Compound & System & Method & Remark & Thermodynamic charge-state transition energy (+1/0) measured from the valence band top of amorphous ZrO$_{2}$ [eV] & E$_{CBM}$(a-ZrO$_{2}$) − ε(+1/0) [eV] & Thermodynamic charge-state transition energy (+1/0) measured from the valence band top of amorphous Al$_{2}$O$_{3}$ [eV] & E$_{CBM}$(a-Al$_{2}$O$_{3}$) − ε(+1/0) [eV] \\
\hline
oxygen vacancy (V_O) close to the interface between amorphous ZrO$_{2}$ and amorphous Al$_{2}$O$_{3}$ & 5.6 Å into the amorphous ZrO2 from interface 2, at a site bonded to 3 Zr & HSE & one site in one model; a nearby site is lower; a lower state of another sort isn't counted; this method missed its lab check & 3.75 & 1.32 & 3.38 & 2.06 \\